Calculations on AlH(CH3)2* + NiCl2* -> AlH(CH3)2Cl* + NiCl* on Al/Ni-terminated NiAl (110) with harmonic transition-state theory on r²SCAN+rVV10//rev-vdW-DF2 (remark: the same calculation in rev-vdW-DF2 missed its lab check on barriers; only an estimate, as no saddle converged; further bonds break past the saddle) yield a log10 of the forward rate constant in s⁻¹ (200 °C, per site at unit coverages) of -0.1, a log10 of the forward rate constant in s⁻¹ (300 °C, per site at unit coverages) of 1.9, a log10 of the forward rate constant in s⁻¹ (400 °C, per site at unit coverages) of 3.4 and a log10 of the backward rate constant in s⁻¹ (300 °C, per site at unit coverages) of 9.3.

With r²SCAN+rVV10, we obtain for the band of the O-H stretch of hydrogen-bonded OH bonded to Si (12 modes per cell) on 4H-SiC(0001) passivated with one OH group per surface silicon (computational cell 1.0 nm² in area) (remark: not checked against measurements; an idealized termination) an infrared intensity (per cell, field normal to the surface) of 140 km/mol.

Calculations on P21/c HfO2 with 18.8% of the cations replaced by Si (fully relaxed Hf26Si6O64 supercell, one special quasi-random structure) with r²SCAN (remark: not checked against measurements; the monoclinic phase is strongly distorted) yield a shortest edge of the pseudocubic cell of 5.014 Å, a middle edge of the pseudocubic cell of 5.049 Å and a longest edge of the pseudocubic cell of 5.316 Å.

With a mean-field microkinetic model on optB88-vdW//rev-vdW-DF2 (worse than guessing on published processes), we obtain for thermal ALD of Al3Sc on Al/Sc-terminated Al3Sc(111) from Sc(MeCp)3, then AlH3(N(CH3)3) (doses: 10 Pa for 2 s then 100 Pa for 10 s, with 5 s purges) (remark: this model missed its lab check; growth from the precursor alone may be false; the precursor already loosens a ligand as it lands; the model has no sink for the precursor's carbon, so any that stays limits growth; saturation is unsure, as dense layers rebuild the surface; the cycles deposit an excess of the co-reactant's metal, with solid Al4C3 favoured) a net Al growth per cycle (300 °C) of 1.2e+07 atoms/nm² and a net Sc growth per cycle (300 °C) of 0.00 atoms/nm².